Computed values

Compound	Space group	Method	Debye temperature from elastic wave velocities [K]
KAlBiH	P3m1	r2SCAN	218.7